First-principles data

compound; case; theory; remark; result
methylated a-SiO2 representing SiOCH, with surface densities of 2.8 nm⁻² for Si-CH3 and 1.4 nm⁻² for OH; "bis(ethylcyclopentadienyl)ruthenium adsorbed on a full inhibitor layer of 1,3-diisopropylimidazol-2-ylidene (bound by IiPr + H* → C9H17N2*; 0.7 per nm²), 1.45 nm² surface unit cell, gas-phase pressure of 10 Pa"; transition-state theory on ωB97M-V//r2SCAN+rVV10; "not checked against measurements; one patch of a glass that a learned potential made; the slab may have a lower form; with estimated vibrations"; log₁₀ of the equilibrium fractional surface coverage of the undissociated molecule at 250 °C, reactions excluded -6.0
bare Ru(0001); "tricarbonyl(trimethylenemethane)ruthenium adsorbed on a full inhibitor layer of 1,2,4-triazole (bound by triazole → C2H3N3*; 3.8 per nm²), 1.57 nm² cell, gas at 10 Pa"; transition-state theory on r2SCAN+rVV10; "not checked against measurements; the adsorbed precursor has a lower state, perhaps behind a barrier; with estimated vibrations"; log₁₀ of the equilibrium fractional surface coverage of the undissociated molecule at 250 °C, reactions excluded -7.4
amorphous Si3N4 with 4.3 NH2 and 4.3 NH per nm²; "MoO2Cl2 adsorbed on a full inhibitor layer of HCOOH (bound by HCOOH + NH2* → CHO2* + NH3; 4.3 per nm²), less one molecule per cell,, 1.16 nm² cell, gas at 10 Pa"; transition-state theory on HSE06-D3(BJ)//r2SCAN+rVV10; "not checked against measurements; one patch of a glass that a learned potential made; the slab has a lower form; with estimated vibrations"; log₁₀ of the equilibrium fractional surface coverage of the undissociated molecule at 400 °C, reactions excluded -3.4
clean W(110); "Mo(CO)6 adsorbed on a full inhibitor layer of ethanethiol (bound by EtSH → C2H5S* + ½ H2; 6.1 per nm²), 1.48 nm² surface unit cell, gas-phase pressure of 10 Pa"; transition-state theory on optB88-vdW//r2SCAN+rVV10; "not checked against measurements; with estimated vibrations"; log₁₀ of the equilibrium fractional surface coverage of the undissociated molecule at 250 °C, reactions excluded -9.1